First-principles data

LDA predicts that the (110) surface of 3C-SiC (space group F-43m) (7.7 Å film, hydrogen-capped) has a distance between the film's outermost nuclei other than H of 6.112 Å and a shortest distance between two atoms other than H of 1.859 Å.
PBE+D3(BJ) gives TaWS4 (space group Cm) a density of states within about 0.2 eV of the Fermi level of 0.406 states/eV per atom.
PBE predicts that MnNi2(110) surface (space group I4/mmm) (5.6-Å-thick slab) has a magnetic moment of 1.66 μB/atom.
PBEsol gives CdInGaO4 (space group R3m) an electron effective mass of 0.15 m_e.
r2SCAN gives NbTi3O8 (space group Cmmm) a lattice constant a of 6.570 Å, a lattice constant b of 6.618 Å and a lattice constant c of 5.974 Å.
PBEsol predicts that HfZrO4 (space group Pmmn) has a volume of 11.0 Å³/atom.
HSE06@PBE gives AlGaO3(11-20) surface (space group R3c) (9.7-Å-thick slab) an ionization potential of 8.36 eV.
PBE predicts that an isolated sheet of Bi2S3 (bismuth sulfide) has a lattice constant a of 4.048 Å, a lattice constant b of 7.013 Å, a mean distance to the nearest neighbour of 2.795 Å, a height between the outermost atoms of 6.640 Å and a mean distance from S to its 3 nearest neighbours of 2.830 Å.
PW91 predicts that WMoC(11-20) surface (space group R3m) (7.5-Å-thick slab) has a work function of 4.19 eV.
PBE+SOC predicts that PtPdGeSi(100) surface (space group Pmn21) (5.4-Å-thick slab) has a work function of 4.62 eV.
LDA predicts that an isolated sheet of vulcanite copper monotelluride (4-layer-thick film) has a cleavage energy of 0.21 J/m2.
revPBE gives Y2ScAlN4 (space group P2/m) a computed band gap of 0.35 eV.
PBE gives Hf2PtNiGe2 (space group P-4m2) a computed widest gap near the Fermi level of 0.253 eV and a computed gap between filled and empty levels of 0.253 eV.
PBEsol predicts that PbSi5(11-20) surface (space group P3m1) (8.0-Å-thick slab) has a surface energy of 1.06 J/m2.
PBEsol gives the (010) surface of Ta2O5 (space group Cmmm) (13.0 Å film) a computed band gap of 0.93 eV. As measured, bulk Ta2O5 (phase not stated) has a band gap of 4.2 eV (300 K).
PBEsol gives MgScGaO4 (space group R3m) an elastic constant C13 of 115.0 GPa, an elastic constant C33 of 237.3 GPa, an elastic constant C44 of 73.23 GPa, a Poisson's ratio (Hill average) of 0.320, a longitudinal speed of sound in a polycrystal of 7.733 km/s and a transverse speed of sound in a polycrystal of 3.976 km/s.
PBE gives RuCoZnGe(110) surface (space group F-43m) (6.2-Å-thick slab) a density of states within about 0.2 eV of the Fermi level of 0.997 states/eV per atom.
EAM (force field) predicts that MgCo2 (space group P63/mmc) has a volume of 14.6 Å³/atom.
r2SCAN gives ThAg2(11-20) surface (space group P6/mmm) (9.6-Å-thick slab) a surface energy of 1.37 J/m2.
LDA predicts that a sheet of NbSSe (space group R3m) (3 layers) (remark: doubtful) has a work function of 5.90 eV.
rev-vdW-DF2 gives a film with its surfaces parallel to the (100) planes of AgIn (about 7 Å thick, orientation given in the ordered crystal's axes, with bismuth in place of the outermost indium) (remark: doubtful: this method may have relaxed the cell to another structure than the given one) a work function of 4.53 eV.
HSE06 gives the (110) surface of tetragonal zircon BiVO4 (space group I41/amd) (7.7 Å film) an ionization potential of 8.33 eV.
PW91 predicts that defect chalcopyrite cadmium thioaluminate (space group I-4) has a computed band gap of 2.92 eV. As measured, it has a band gap of 4.2 eV (tetragonal, approximate).
LDA gives Ni3Al4(001) surface (space group C2/m) (9.1-Å-thick slab) a work function of 4.68 eV.
SevenNet-l3i5 (machine-learned potential) predicts that CdMnSSe (space group R3m) (remark: not the ground state) has a lowest optical phonon at the zone centre (negative if imaginary) of 56.66 cm⁻¹.
PBEsol predicts that Cs3BrI2(100) surface (space group Cmmm) (9.4-Å-thick slab) has an electron affinity of 1.49 eV.
optB88-vdW predicts that the (001) surface of Ru2Rh (space group Cmcm) (10.7 Å film) has a work function of 5.36 eV.
PBE predicts that SiGe5(100) surface (space group I-4m2) (d_slab = 8.0 Å, hydrogen termination) (remark: doubtful: it includes the strain energy of another functional's geometry) has a surface energy relative to the bulk and H2 molecules of 0.331 J/m².
LDA predicts that an isolated sheet of As2Te3 (arsenic telluride) (space group C2/m) (1 layer thick) has an ionization potential of 4.97 eV.
PBEsol predicts that Nb2AsP(010) surface (space group Imm2) (3.4-Å-thick slab) (remark: doubtful: it includes the strain energy of another functional's geometry) has a surface energy of 2.09 J/m2.
r2SCAN gives a neutral Hf-site vacancy (next to 3 C and 3 N) in Hf3Ti3C2N4 (space group Cm) (36-atom simulation cell) a mean outward shift of the defect site's first shell of neighbours of 0.062 Å and a largest shift of a host atom of 0.154 Å.
PBE gives PbGe3(11-20) surface (space group P3m1) (6.3-Å-thick slab) a density of states within about 0.2 eV of the Fermi level of 0.459 states/eV per atom.